First-principles data

HSE06 gives Ca4V3O7 [R-3] a net magnetic moment of 0.00 μB/atom.